{"compound": "(302)-oriented Zn2GeSiN4 surface", "space_group": "P2_1", "method": "r2SCAN", "remark": "may be polar", "E_surf [J/m^2]": 2.13}
{"compound": "(110)-oriented Al12Th surface", "space_group": "I4/mmm", "method": "r2SCAN", "E_surf [J/m^2]": 1.13}
{"compound": "Ni6Pt5", "space_group": "P1", "system": "(1-12) surface, no spin", "method": "r2SCAN", "E_surf [J/m^2]": 1.90}
{"compound": "(110)-oriented Cu2Ba4O7 surface", "space_group": "Cmmm", "method": "r2SCAN", "remark": "may be polar", "E_surf [J/m^2]": 0.92}
{"compound": "Fe2Co5Al", "space_group": "Pbam", "system": "(031) surface", "method": "r2SCAN", "E_surf [J/m^2]": 2.45}
{"compound": "(201)-oriented Bi2Pd3Sr surface", "space_group": "C2/m", "method": "r2SCAN", "remark": "perhaps lowered by a distortion", "E_surf [J/m^2]": 0.61}
{"compound": "(201)-oriented NiZrSi surface", "space_group": "Pnma", "system": "ISPIN = 1", "method": "r2SCAN", "E_surf [J/m^2]": 2.33}
{"compound": "(311)-oriented AuSb surface", "space_group": "Fm-3m", "method": "r2SCAN+rVV10", "E_surf [J/m^2]": 0.83}
{"compound": "(112)-oriented Zn3K2S4 surface", "space_group": "Ibam", "method": "r2SCAN+rVV10", "E_surf [J/m^2]": 0.48}
{"compound": "(021)-oriented InCa2N surface", "space_group": "Cmcm", "method": "r2SCAN", "E_surf [J/m^2]": 0.79}
{"compound": "(10-17)-oriented LuKO2 surface", "space_group": "R-3m", "method": "r2SCAN+rVV10", "E_surf [J/m^2]": 0.96}
{"compound": "NaGaTe2", "space_group": "I4/mcm", "system": "(110) surface", "method": "r2SCAN", "remark": "may be polar", "E_surf [J/m^2]": 0.59}